Br-substituted, OH-terminated amorphous Al2O3 (rearranged, 0.9 OH nm⁻² replaced), 1.11 nm² cell by HSE06//r2SCAN+rVV10 (remark: a rebuilt layer, which a real surface needn't reach; one patch of a glass that a learned potential made) → LUMO level of the upper half of the slab relative to vacuum -2.04 eV